Crystal & Symmetry & Method & Resistivity–mean free path product along the worst axis [×10⁻¹⁶ Ω m²] \\
\hline
cobalt copper germanide (CoCuGe) & P4/nmm & DFT-r2SCAN & 30.3 \\